Calculated properties

[rev-vdW-DF2] amorphous SiO2 with 4.1 OH per nm², band of the Hf-N stretch of N bonded to two C and Hf (mixed with the skeletal bend at N bonded to two C and Hf; rock of CH3 bonded to N; the 3rd highest in wavenumber of 3 such; one mode per cell) at the reacting site after the step O-H* + Hf(NEtMe)4 → O-Hf(NEtMe)3* + HNEtMe, 1.5 nm² cell (remark: not checked against measurements; one small patch, and a learned potential made the glass; the product may have lower forms): absolute IR intensity A per cell (E-field perpendicular to the surface) = 0.8 km/mol